| Compound | Space group | Functional | Result | experimental value |
|---|---|---|---|---|
| Be6Si3N8 | P-4m2 | PBE | density ρ 2.56 g cm⁻³; energy above the lowest-energy combination of other phases 660 meV atom⁻¹; E_coh 5.10 eV per atom; D(EF) 0.07 per eV per atom | - |
| Mg1 O4 Ti2 | Cmcm | r2SCAN | density ρ 4.48 g cm⁻³; energy above the lowest-energy combination of other phases 48 meV atom⁻¹; E_coh 6.27 eV per atom; D(EF) 0.33 per eV per atom | Mg1 O4 Ti2 (spinel, Fd-3m): density 4.05 g/cm³ (pycnometry) |
| Ni2PdCl6 | C2/m | r²SCAN+U | density ρ 3.68 g cm⁻³; energy above the lowest-energy combination of other phases 29 meV atom⁻¹ | - |
| Li3P | R3m | LAK | density ρ 1.48 g cm⁻³ | Li3P (Na3As type, P63/mmc): density 1.43 g/cm³ (298 K) |
| NiSi5P4 | I-4 | r²SCAN+rVV10 | density ρ 3.02 g cm⁻³; E_coh 4.55 eV per atom | - |
| Gd2NiZn3 | Pmc21 | PBE | density ρ 8.13 g cm⁻³; energy above the lowest-energy combination of other phases 22 meV atom⁻¹; E_coh 2.97 eV per atom; D(EF) 0.68 per eV per atom | - |
| Mn2 O5 Ti1 | P-1 | r²SCAN+U | density ρ 4.67 g cm⁻³ | - |
| orthorhombic WTe2 | - | r²SCAN+rVV10 | density ρ 9.23 g cm⁻³; energy above the lowest-energy combination of other phases -72 meV atom⁻¹; E_coh 4.58 eV per atom; D(EF) 0.13 per eV per atom | density 9.43 g/cm³ (orthorhombic, 298 K) |
| Li3Ba2As4 | Ibam | r²SCAN+rVV10 | density ρ 4.59 g cm⁻³; energy above the lowest-energy combination of other phases 55 meV atom⁻¹; E_coh 3.37 eV per atom; D(EF) 0.36 per eV per atom | - |
| Mn1 O7 V2 | P2_1/c | r²SCAN+U | density ρ 3.05 g cm⁻³; energy above the lowest-energy combination of other phases 25 meV atom⁻¹ | - |
| Cu1 F6 Na1 Ni1 | P2_1 | r²SCAN+U | density ρ 4.06 g cm⁻³; energy above the lowest-energy combination of other phases 16 meV atom⁻¹ | - |
| ScWB3 | Cmcm | r2SCAN | density ρ 8.74 g cm⁻³; E_coh 6.84 eV per atom; D(EF) 0.16 per eV per atom | - |
| Pb2TiVO6 | I4mm | r2SCAN | density ρ 7.52 g cm⁻³; energy above the lowest-energy combination of other phases 13 meV atom⁻¹; E_coh 5.54 eV per atom | - |
| Al1 Li1 O2 | P6_3mc | r2SCAN | density ρ 3.38 g cm⁻³; energy above the lowest-energy combination of other phases 40 meV atom⁻¹; E_coh 5.64 eV per atom | Al1 Li1 O2 (γ, P41212): density 2.55 g/cm³ |
| Li6 O6 U1 | R-3m | r2SCAN | density ρ 4.20 g cm⁻³; energy above the lowest-energy combination of other phases -25 meV atom⁻¹; E_coh 5.03 eV per atom | - |
| I10 Pb2 S2 Sr5 | P3m1 | r²SCAN+rVV10 | density ρ 4.78 g cm⁻³; energy above the lowest-energy combination of other phases 36 meV atom⁻¹; E_coh 3.57 eV per atom | - |